Computed values

r²SCAN run on Sc2InAl2N5 [R3m, rhombohedral], neutral antisite aluminum on the indium sublattice (Al_In), supercell size: 40 atoms, reference: pure elements (remark: doubtful: it includes the strain energy of another functional's geometry) finished: formation energy E_f = -2.8 eV
AM05 run on CrNb3S6 [P6322, hexagonal], neutral antisite chromium on the niobium sublattice (Cr_Nb) (site 2 of 2), supercell size: 40 atoms, reference: pure elements (remark: doubtful: it includes the strain energy of another functional's geometry) finished: formation energy E_f = 2.1 eV
r2SCAN+rVV10 run on TaMoSSe3 [P3m1], neutral Ta vacancy, 24-atom cell, from the pure elements (remark: doubtful: it includes the strain energy of another functional's geometry) finished: formation energy E_f = 3.8 eV
LDA run on TlYS2 [R-3m, rhombohedral], neutral missing sulfur atom (v_S), supercell size: 28 atoms, reference: pure elements (remark: doubtful: it includes the strain energy of another functional's geometry) finished: formation energy E_f = 4.2 eV
MACE-MPA-0 (machine-learned potential) run on InGaAl2O6 [R3, rhombohedral], neutral missing oxygen atom (v_O) (3-fold site), supercell size: 40 atoms, reference: pure elements finished: formation energy E_f = 6.1 eV
GGA-PBEsol run on wurtzite MgO [P63mc], neutral Mg vacancy, 36-atom cell, Mg-rich finished: formation energy E_f = 8.9 eV
GGA-PBE run on InGaMgO4 [R3m, rhombohedral], neutral missing magnesium atom (v_Mg), supercell size: 28 atoms, reference: pure elements finished: formation energy E_f = 8.8 eV
CHGNet 0.3.0 (machine-learned potential) run on hexagonal close-packed Al, neutral aluminum interstitial (Al_i), supercell size: 72 atoms, reference: pure elements finished: formation energy E_f = 0.9 eV
MACE-MPA-0 (machine-learned potential) run on ZrN [P63/mmc, hexagonal], neutral missing nitrogen atom (v_N), 36-atom simulation cell, Zr-rich chemical potentials finished: formation energy E_f = -0.4 eV
RPBE run on MgCdIn4O8 [F-43m, cubic], neutral missing oxygen atom (v_O) (next to 1 Cd and 3 In), supercell size: 28 atoms, reference: pure elements (remark: doubtful: it includes the strain energy of another functional's geometry) finished: formation energy E_f = 2.9 eV
LDA run on ZrTi2N3 [P-3m1, trigonal], neutral missing zirconium atom (v_Zr), supercell size: 24 atoms, reference: pure elements (remark: doubtful: it includes the strain energy of another functional's geometry) finished: formation energy E_f = 3.7 eV
r²SCAN run on NbO [Pm-3m, cubic], neutral missing oxygen atom (v_O), 24-atom simulation cell, O-rich chemical potentials finished: formation energy E_f = 6.2 eV
GGA-PBE run on Co2AlO4 [Imma, orthorhombic], neutral antisite cobalt on the aluminum sublattice (Co_Al), supercell size: 28 atoms, reference: pure elements finished: formation energy E_f = 4.6 eV
r2SCAN+D3(BJ) run on HfPtS4 [C2/m, monoclinic], neutral missing platinum atom (v_Pt), supercell size: 36 atoms, reference: pure elements finished: formation energy E_f = 4.8 eV
GGA-PBE run on Ga2AlSb3 [P3m1, trigonal], neutral missing gallium atom (v_Ga) (site 2 of 2), supercell size: 24 atoms, reference: pure elements (remark: doubtful: it includes the strain energy of another functional's geometry) finished: formation energy E_f = 1.6 eV
SevenNet-0 (machine-learned potential) run on Sr2CuAsO6 [Fm-3m, cubic], neutral oxygen interstitial (O_i), supercell size: 40 atoms, reference: pure elements finished: formation energy E_f = 3.4 eV
LDA run on ReSTe [I-4m2, No. 119], neutral sulfur antisite on the rhenium site, 24-atom cell, μi = μi(pure element) (remark: doubtful: it includes the strain energy of another functional's geometry) finished: formation energy E_f = 2.3 eV
GGA-PBE run on HfZrTaSe6, neutral Se vacancy (next to 2 Hf and 1 Ta) in a sheet, 27-atom cell, from the pure elements (remark: doubtful: it includes the strain energy of another functional's geometry) finished: formation energy E_f = 3.1 eV
LDA run on GeSb2Se4 [R3m, rhombohedral], neutral missing antimony atom (v_Sb) (site 2 of 2), supercell size: 28 atoms, reference: pure elements (remark: doubtful: it includes the strain energy of another functional's geometry) finished: formation energy E_f = 1.4 eV
r²SCAN run on FeNiB2 [C2/m, monoclinic], neutral interstitial nitrogen atom (N_i), supercell size: 24 atoms, reference: pure elements (remark: doubtful: it includes the strain energy of another functional's geometry) finished: formation energy E_f = 4.4 eV
SevenNet-l3i5 (machine-learned potential) run on W2S3Te [P3m1, trigonal], neutral antisite tungsten on the tellurium sublattice (W_Te), supercell size: 24 atoms, reference: pure elements (remark: doubtful: it includes the strain energy of another functional's geometry) finished: formation energy E_f = 3.7 eV
PET-OMat-S (machine-learned potential) run on Mg3ZnO4 [Cmmm], neutral Zn vacancy, 32-atom cell, from the pure elements finished: formation energy E_f = 5.0 eV
GGA-PBEsol run on Cd2ZnSe2Te [Cm, monoclinic], neutral missing selenium atom (v_Se) (next to 1 Cd and 3 Zn), supercell size: 36 atoms, reference: pure elements finished: formation energy E_f = 2.8 eV
rVV10 run on HfZrSi2O8 [I-4m2, tetragonal], neutral missing oxygen atom (v_O) (site 1 of 2), supercell size: 36 atoms, reference: pure elements (remark: doubtful: it includes the strain energy of another functional's geometry) finished: formation energy E_f = 5.6 eV